At the GGA-PBEsol level, Cu₂HgSnTe₄ [No. 121] ((001) biaxial strain, ε = +1.5%) shows a volume of 30 Å³/atom.
According to HSE03, PdInSn [No. 216] has a lowest optical phonon at the zone centre (negative if imaginary) of 124.3 cm⁻¹.
According to vdW-DF-C09, Ti₂RhAl₃ [No. 156] has a volume of 16 Å³/atom.
According to GGA-PBEsol, AgCuF₆ [No. 148] ((112̄0) biaxial strain, ε = +1.2%) (remark: doubtful: two programs disagree under PBEsol) has a calculated band gap of 0.1 eV.